Simulation summary

Within r²SCAN, a W_i center in ordered In0.125Al0.875N in Cm (alloy with ordered site occupancies) (remark: this charge state isn't settled) is found to have a distance between W and its nearest neighbor N in the +4 charge state of 1.82 Å and a distance between W and its nearest neighbor N in the +3 charge state of 2.11 Å.
Within r²SCAN, Ti_i in amorphous Ti35Al15N50 (optimized from starting points in the largest free-volume pockets, avg. over sites) (remark: a learned potential made the glass) is found to have a Ti Bader charge in the transition state for the lowest-barrier migration hop of 1.76 e, a VB(Ti) at the TS of the lowest-Ea hop of 9.6 Å3, a local magnetic moment of Ti at the transition state of the lowest-barrier jump of 0.1 μ_B and a nearest-neighbor distance of Ti at the saddle point of the lowest-barrier hop of 1.93 Å.
Within r²SCAN, an In atom (neighbours O at 2.12, 2.16, 2.20, 2.23 and 2.25 Å; nearest metal Ga at 3.04 Å; 2.1 Å from the defect) with the most spin in its sphere at an O vacancy (charge +1; the missing O was bonded to 1 In and 2 Ga; nearest metals Ga at 2.0 Å, In at 2.1 Å, Ga at 2.6 Å, Ga at 2.9 Å and In at 3.6 Å) in amorphous In-Ga oxide (In:Ga = 2:1) (remark: not checked against measurements; a learned potential made the glass; the structure isn't a minimum in HSE06; it may ionize in a larger cell; this method's Ga and In couplings were 30 to 70% too small in two measured radicals; the isotropic part lacks core polarization; this form is never the stable one in HSE06) is found to have a ¹¹⁵In Fermi contact hyperfine coupling of 2162 MHz, a smallest-magnitude eigenvalue of the In-115 hyperfine matrix of 2115 MHz, a middle eigenvalue of the In-115 hyperfine matrix (ordered by magnitude) of 2119 MHz and a ¹¹⁵In hyperfine coupling tensor principal component (largest in magnitude) of 2253 MHz.
Within HSE06 on r²SCAN geometries, an O atom (bonded to 4 In; 2.27 Å from the defect) at an O vacancy holding two H (charge +2; as one H on metal and a hydroxyl; the missing O was bonded to 4 In and 1 Zn; nearest metals Zn at 2.0 Å, In at 2.3 Å, In at 2.6 Å, In at 2.7 Å and In at 2.8 Å) in a-InZnO (In:Zn = 5:1) (remark: such values missed their lab check; a learned potential made the glass) is found to have a C_Q(¹⁷O) of -1.88 MHz.
Within rev-vdW-DF2 with spin-orbit coupling, 3-layer WS2 with AbA BcB CaC stacking (site order bottom to top, uppercase = anion, symmetric double-gate doping, Tel = 300 K, fixed ions, ΔV = V_vac(top) − V_vac(bottom), each extrapolated to the midplane of the outermost atoms) (remark: the same calculation in r2SCAN+rVV10 missed its lab check) is found to have a Δφ (3×10¹³ electrons/cm²) of -26.0 mV.
Within PBE0-D3(BJ) on r²SCAN+rVV10 geometries, the reaction Si-H + H2 → Si-H + H2 of one molecule with one Si-H bond in a-SiC:H with 42 at.% H (modeled as Si40C44H60) (averaged over 3 representative bonds) (remark: barely checked against measurements; the glass is a bond-switching model; probably about 0.2 eV too low, to judge by coupled cluster on molecules) is found to have a relative TS energy ΔETS (w.r.t. the gas-phase reactant and guest-free glass) of 2.64 eV and a barrier height from the molecule's lowest-energy configuration adjacent to the bond of 2.56 eV.
Within ωB97M-V/SMD//B3LYP-D4, the intermediate in the aqueous cleavage of the Si-N bond of Si(OH)3-NHSiF3 (a cluster model of silicon nitride) by water (3 further explicit waters, in pure water, associative path; at this point: adduct) is found to have a Wiberg bond index of the Si–N bond to the leaving group of 0.56, an IAO charge on the central Si atom of 1.84 e and a leaving-nitrogen IAO charge of -1.22 e.
a single Ni atom adsorbed on free-standing pentagonal PdSe2 monolayer was studied in HSE06 (remark: such sites, shapes and spins missed their lab check), where its Bader charge of the Ni atom in charge state 0 equals 0.65 e, its overall spin moment when the charge is -1 equals 1 μ_B, its shortest Ni–Se interatomic distance at charge -1 equals 2.23 Å and its Bader charge of the Ni atom in charge state -1 equals 0.41 e.
Within RPBE//rev-vdW-DF2, the surface reaction CH2CHCH2O(ads) + O(ads) → CH2CHCHO(ads) + OH(ads) on Ru(0001) is found to have an activation energy relative to the separately adsorbed reactants of 1.66 eV.
Within transition-state theory on rev-vdW-DF2//r²SCAN+rVV10, the reaction AlHMe2 → C2H6Al* + H* (by C-H scission, with the H going to the surface's N; AlHMe2 = hydridodimethylaluminium) on bare TiN(100) (1.16 nm² cell, gas at 10 Pa) (remark: this method missed its lab check on sticking probabilities; with estimated vibrations) is found to have a log10 of the rate constant from the adsorbed state in s⁻¹ at 250 °C of -0.8.
Within r²SCAN, an O atom (bonded to 4 In; 3.23 Å from the defect) at an O vacancy holding one H (charge +1; as H on metal; the missing O was bonded to 3 In and 1 Ga; nearest metals In at 2.0 Å, In at 2.2 Å, In at 2.3 Å, Ga at 2.9 Å and In at 3.7 Å) in a-InGaO (In:Ga = 3:1) (remark: not checked against measurements; a learned potential made the glass; without the cell's charged background, about 0.2 eV higher per unit of positive charge; with the core hole its sign may differ) is found to have an initial-state O 1s core-level shift (CLS) from the mean O binding energy in the defect-free film of -0.17 eV and an O 1s binding energy shift in the initial-state approximation, relative to the same atom without the defect of -0.15 eV.
Within scalar-relativistic MP2, an isolated pair of neutral K and Rh atoms (lowest electronic state found, head-on collision, by centre-of-mass energy) (remark: not checked against measurements; far from CCSD(T), as second order isn't enough) is found to have a distance of closest approach at 1 eV of 1.720 Å, a distance of closest approach at 3 eV of 1.635 Å and a distance of closest approach at 10 eV of 1.474 Å.
Within LC-ωPBE-D3(BJ)/SMD//B3LYP-D4, Si-N bond breaking by HF + H3O⁺ (aqueous, SiO_xN_y cluster model Si(OSiH3)3-NHSiH3) (associative reaction path, 1 M etchant as a preformed complex, 3 added explicit waters) (remark: this method missed its lab check; the change with temperature is unreliable; ωB97M-V's Si-N barriers are far below those from measured etch rates) is found to have a log10 of the pseudo-first-order Eyring rate constant per bond in s⁻¹ at 80 °C and 1 mol/L preassociated etchant of 5.8.
the gas-phase ion-pair formation e⁻ + VCp → V⁺ + Cp⁻ + e⁻ was studied in CCSD(T)//ωB97X-D3(BJ) (remark: not checked against measurements), where its minimum energy thermochemically required for the reaction at 0 K equals 8.77 eV.
Within PBEsol on HSE06 geometries, the (F_i + Al_Hf) complex in monoclinic hafnium dioxide in P21/c (charge -1, spin 1/2, about C1 symmetry, nucleus: Hf with 7 O at 2.08 to 2.28 Å and 1 F at 2.12 Å, 2.19 Å from the atom with the most spin) (remark: this charge is never the stable one) is found to have a Voronoi spin population of the atom of -0.009 electrons.
Tricarbonyl(trimethylenemethane)ruthenium adsorbed on a full inhibitor layer of bis(dimethylamino)dimethylsilane (bound by SiMe2(NMe2)2 → SiC6H17N2* + ½ H2; 2.0 per nm²), less one molecule per cell, on bare Mo(110) (1.54 nm² cell) was studied in rev-vdW-DF2//r²SCAN+rVV10 (remark: not checked against measurements; the adsorbed molecule has taken so much charge that it has all but reacted; the inhibitors move aside, over an unknown barrier), where its E_ads of the molecule (negative = bound) equals -4.83 eV.
an isolated pair of neutral He and Os atoms (lowest electronic state found, the interaction energy over the bare nuclei's repulsion) was studied in scalar-relativistic r²SCAN (remark: not checked against measurements), where its Coulomb screening factor for atoms 0.35 Å apart equals 0.110, its Coulomb screening factor for atoms 0.4 Å apart equals 0.0887, its Coulomb screening factor for atoms 0.45 Å apart equals 0.0717 and its Coulomb screening factor for atoms 0.5 Å apart equals 0.0582.
Within harmonic transition-state theory on r²SCAN+rVV10//rev-vdW-DF2, CHNH* dissociation to CH* and NH* on the mixed Ni/Si termination of NiSi(010) (b < a < c setting) (remark: the same calculation in rev-vdW-DF2 missed its lab check on barriers) is found to have a log10 kf(200 °C) in s⁻¹ of -1.4, a log10 kf(300 °C) in s⁻¹ of 1.1, a log10 kf(400 °C) in s⁻¹ of 2.9 and a log₁₀(k_−1/s⁻¹), reverse step, per site with θ = 1 for each reacting adsorbate, T = 300 °C of -6.1.
Within ωB97X-D3(BJ), the transition state of the gas-phase reaction WCl5 + Si(OH)2(OSiH3)2 → W(OSi(OH)(OSiH3)2)Cl4 + HCl (doublet path; second reactant: a molecular model of a geminal silanol; surface modeled: silica) is found to have a forming H–Cl bond length of 1.49 Å and a BO_Mayer(H–Cl) of the forming bond of 0.59.
Within CCSD(T)//ωB97X-D3(BJ), the gas-phase dissociative electron attachment e⁻ + GeBr → Ge + Br⁻ (remark: not checked against measurements; an atom's spin-orbit lowering may be too small) is found to have a minimum energy thermochemically required for the reaction at 0 K of 0.15 eV.
Within r²SCAN+rVV10 on rescaled r²SCAN geometries, F bound to the Ta vacancy in TaSi2 (tantalum disilicide) in P6222 (F coordination: 2 Si, incl. E_f(V_Ta) vs. elemental Ta, F source: HF, H2 released) (remark: not checked against measurements) is found to have an E_sol (no ZPE) of 4.72 eV and a heat of solution with the ZPE correction calculated in r2SCAN of 4.66 eV.
Within transition-state theory on optB88-vdW//r²SCAN+rVV10, the reaction HfCp(NMe2)3 → Hf(C5H5)(NMe2)2* + NMe2* (HfCp(NMe2)3 = (cyclopentadienyl)tris(dimethylamido)hafnium) at a full inhibitor layer of acetylacetone (enol) (bound by Hacac → C5H7O2* + ½ H2; 2.7 per nm²) on clean copper (111) surface (1.48 nm² supercell, gas pressure 10 Pa) (remark: not checked against measurements; a structure isn't fully relaxed; from a constrained structure, not a true saddle; the inhibitors move aside, over an unknown barrier; with estimated vibrations) is found to have a log10 of the rate constant from the adsorbed state in s⁻¹ at 250 °C of -13.2.
the aqueous cleavage of the Si-O bond of Si(OSiH3)(OH)2-OSiH3 (a cluster model of SiO2) by water (helped by NH4⁺) (3 further explicit waters, etchant at 1 mol/L, associative path) was studied in r²SCAN-D4/SMD//B3LYP-D4 (remark: this method missed its lab check; the change with temperature is unreliable), where its log10 of the Eyring rate constant per bond (s⁻¹) at 80 °C and 1 M etchant equals -0.9.
gaseous OsBr2 (name: osmium dibromide) was studied in ωB97X-D3(BJ), where its zero-point vibrational energy (ZPVE) equals 0.040 eV.